GGA-PBEsol gives Se_Cl in orthorhombic CsHClF (Ima2) (substitution level 1/8) (remark: doubtful) a largest single-site spin moment (m_max) of 0.211 μB.
PET-OMAD-S (machine-learned potential) gives hexagonal MgCdZnTe₃ (magnesium cadmium zinc telluride) (P6₃mc) a c44 of 12.51 GPa, a Poisson's ratio from the Hill-averaged bulk and shear moduli of 0.337, a polycrystalline longitudinal elastic wave velocity vl of 3.420 km/s, a transverse acoustic velocity vT in polycrystalline form of 1.696 km/s and a Debye temperature from elastic constants of 178.8 K.
GGA-PBE predicts that a thin film exposing the (110) face of InAs (indium arsenide) (ca. 13 Å thick) has a conduction band minimum below the vacuum level of 4.36 eV.
DFT-LDA gives the (110) tetragonal ordered Sc₀.₅In₀.₅N surface (P4/mmm) (4.6 Å slab) a conduction band minimum below the vacuum level of 3.88 eV.
SevenNet-l3i5 (machine-learned potential) gives Au substituting for Zn in Mg4ZnO5 (R-3m) (1 in 4) a ΔE_sub of 4.32 eV.
TPSS gives Pb substituting for As in Ag3AsS3 (R3c) (1 in 4) (remark: doubtful: it includes the strain energy of another functional's geometry) a ΔE_sub of -0.13 eV.
GGA-PBEsol gives the (100) orthorhombic IrSbTe surface (Pca2₁) (6.4 Å slab) an ionization potential of 4.88 eV.
revPBE+D3(BJ) predicts that the (110) surface plane of ZnSe (zinc selenide) (10.0 Å slab) has an ionization potential of 5.54 eV. In experiments on it, the ionisation energy is 6.82 eV ((110) face, photothreshold).
r²SCAN gives the (10-10) surface plane of rhombohedral AgLiCl₂ (silver lithium chloride) (R-3m) (5.4 Å slab) a conduction band minimum below the vacuum level of 3.35 eV.
GGA-PBEsol predicts that Si_Ga (site 3 of 3) in monoclinic ordered In₀.₂₅Ga₀.₇₅N (Pm) (with 8.33% silicon) has a unit cell dimension a of 5.338 Å, a b-axis lattice constant of 3.249 Å, a lattice parameter c of 5.669 Å, an average of the 4 shortest interatomic distances from the doping site of 1.794 Å and a ΔV_atom/V_atom of -0.306 %.
DFT-LDA gives orthorhombic YAlIn₂N₄ (yttrium aluminum indium nitride) (Cmmm) (remark: doubtful: it includes the strain energy of another functional's geometry) an YAl₃N₄–YIn₃N₄ mixing energy (Cmmm endmembers as reference) of 29.00 meV per atom.
r²SCAN predicts that the (10-10) WZ InP surface (3.6 Å slab) (remark: doubtful: it includes the strain energy of another functional's geometry) has a surface energy γ of 0.51 J/m². When InP (F-43m) is measured, the surface energy is 0.86 J/m² (single crystal, (110) face, indentation bend fracture).